First-principles data

Q: What does ωB97M-V/SMD//B3LYP-D4 give for the aqueous Si(OH)3-CH2SiH3 + H2O reaction (Si–C cleavage, cluster model of SiC or SiCO) (pure water, 6 explicit water molecules added, via the associative pathway) (remark: this method missed its lab check)?
A: The Δ‡G at 25 °C (greatest increase from the reactants or any preceding local minimum) is 176.7 kJ mol⁻¹ and the per-bond log10 TST rate (rate in s⁻¹) in water alone at T = 25 °C is -18.2.

Q: What does ωB97M-V/SMD//B3LYP-D4 give for Ge–Si bond oxidation in GeH3-SiH3 (SiGe model cluster) by aqueous ClO⁻ (with 3 more explicit water molecules and 1 mol dm⁻³ etchant, oxidation in more than one step, not the most favourable route found) (remark: this method missed its lab check; the vibrations don't confirm a saddle; only the oxidant's O transfer was searched, and its Cl transfer may be much faster; ωB97M-V's barriers for Ge and SiGe are far above those from measured etch rates)?
A: The Δ‡G at 25 °C (greatest increase from the reactants or any preceding local minimum) is 62.8 kJ mol⁻¹.

Q: What does ωB97M-V/C-PCM//B3LYP-D4 give for In-P bond breaking by HF(aq) in InP modeled as an In(OH)2(H2O)-PH2 cluster (2 additional explicit water molecules, 1 M etchant, pathway in which the metal first binds the incoming group) (remark: this method missed its lab check; the metal has fewer neighbors than in many solids, so may react far more easily than its film; the metal may hold too few waters; ωB97M-V's barriers on metals are below measured ones)?
A: The Gibbs energy of activation at 25 °C taken as the largest increase from the reactants or any preceding minimum on or off the reaction path is 98.2 kJ mol⁻¹ and the log10 of the pseudo-first-order Eyring rate constant per bond in s⁻¹ at 25 °C and 1 mol/L etchant is -4.4.

Task: estimate the ωB97M-V/C-PCM//B3LYP-D4 result for the oxidation of the Si-H bond of Si(OH)-H on an edge of an H-saturated ten-atom Si cage, a cluster model of the (100) silicon face, by H2O2 in aqueous HF (3 additional explicit solvent waters, etchant standard state 1 mol/L, etchant pieces together from the start, non-lowest alternative, single-step oxidation) (remark: this method missed its lab check; probably too high, as this functional overestimates saddles with a long O-O bond).
Answer: Δ‡G at 25 °C (greatest increase from the reactants or any preceding local minimum) 137.6 kJ mol⁻¹

Task: estimate the ωB97M-V/SMD//B3LYP-D4 result for the aqueous cleavage of the Si-P bond of SiH2(OH)-PH2 (a cluster model of phosphorus-doped silicon) by water (helped by NH3) (extra explicit waters: 3, etchant: 1 M, mechanism: associative) (remark: this method missed its lab check).
Answer: Δ‡G at 25 °C (greatest increase from the reactants or any preceding local minimum) 52.0 kJ mol⁻¹, log10 of the pseudo-first-order Eyring rate constant per bond in s⁻¹ at 25 °C and 1 mol/L etchant 3.7 and common logarithm of the per-bond second-order rate constant k2 in L mol⁻¹ s⁻¹ (Eyring theory, 25 °C, infinite dilution) 3.7

Q: What does r2SCAN-D4/SMD//B3LYP-D4 give for the SiF-Si + NH2O⁻ reaction in water (Si–Si cleavage, (111)-like corner of the H-capped Si10 cage) (plus 3 explicit H2O, etchant conc. 1 M, proceeding associatively on a path other than the lowest found) (remark: this method missed its lab check; rough, as a constrained structure stands in for a saddle)?
A: The Δ‡G at 25 °C (greatest increase from the reactants or any preceding local minimum) is 49.1 kJ mol⁻¹.

Q: What does ωB97M-V/SMD//B3LYP-D4 give for the aqueous cleavage of the Sc-N bond of Sc(OH)F(H2O)-NHSc(OH)2(H2O) (a cluster model of ScN) by water (3 further explicit waters, in pure water, hydrolysis) (remark: this method missed its lab check; the metal has fewer neighbors than in many solids, so may react far more easily than its film; the metal may hold too few waters; ωB97M-V's barriers on metals are below measured ones; forms with a further bridge, which can be much lower, were left out)?
A: The Δ‡G at 25 °C (greatest increase from the reactants or any preceding local minimum) is 61.5 kJ mol⁻¹ and the per-bond log10 TST rate (rate in s⁻¹) in water alone at T = 25 °C is 2.0.

Task: estimate the LC-ωPBE-D3(BJ)/SMD//B3LYP-D4 result for the aqueous cleavage of the Si-O bond of Si(SiH3)3-OH (a cluster model of silicon) by water (3 further explicit waters, in pure water, a second alternative to the lowest path found, associative path) (remark: this method missed its lab check).
Answer: Δ‡G at 25 °C (greatest increase from the reactants or any preceding local minimum) 108.1 kJ mol⁻¹